Q: What does PBE+U give for ordered Ba0.75Sr0.25CrO3 [Pmmm]?
A: The magnetic moment per atom is 0.4 μB/atom.

Q: What does MS2 give for CuWO4 [P-1] (+3% biaxial strain in the (010) plane)?
A: The magnetic moment per atom is 0.2 μB/atom.

Task: estimate the r²SCAN result for CoNiCu [P3m1].
Answer: magnetic moment per atom 0.8 μB/atom

Q: What does GGA-PBE give for LiMnAs [P4/nmm] (+1% biaxial strain in the (001) plane, other dimensions held)?
A: The magnetic moment per atom is 0.0 μB/atom.

Q: What does DFT-LDA give for Ti2Si3C3Sn2 [P3m1] (on the lattice of Pb2Si3C3Sn2)?
A: The magnetic moment per atom is 0.1 μB/atom.

Task: estimate the MS2 result for a free-standing 2D crystal of FeBi2Se4 (+3% biaxial strain in its plane).
Answer: magnetic moment per atom 0.6 μB/atom

Q: What does DFT-LDA give for Cu2FeSnS4 [I-42m] (+3% uniaxial strain along [110])?
A: The magnetic moment per atom is 0.4 μB/atom.

Task: estimate the GGA-PBE result for TiCd2 [P63/mmc] (on the lattice of TiZn2) (remark: doubtful).
Answer: magnetic moment per atom 0.4 μB/atom

Q: What does GGA-PBE give for LaRuFe2O6 [R3] (remark: doubtful)?
A: The magnetic moment per atom is 0.1 μB/atom.

Task: estimate the DFT-LDA result for Li3Fe3PdO8 [R-3m] (-1.6% biaxial strain in the (0001) plane).
Answer: magnetic moment per atom 0.8 μB/atom

Task: estimate the PBE+U result for Li2MnCrF7 [Imma].
Answer: magnetic moment per atom 0.7 μB/atom

Task: estimate the GGA-PBE result for CaMnSi [P4/nmm].
Answer: magnetic moment per atom 0.6 μB/atom

Q: What does GGA-PBE give for FePt2Ni [P4/mmm] (+2% biaxial strain in the (110) plane)?
A: The magnetic moment per atom is 1.2 μB/atom.

Task: estimate the GGA-PBEsol result for Cu2HfVO4 [P4/mmm].
Answer: magnetic moment per atom 0.3 μB/atom

Q: What does WC give for HoPtBi [F-43m]?
A: The magnetic moment per atom is 1.3 μB/atom.

Task: estimate the GGA-PBEsol result for Li2CrTe2 [P-4m2].
Answer: magnetic moment per atom 0.8 μB/atom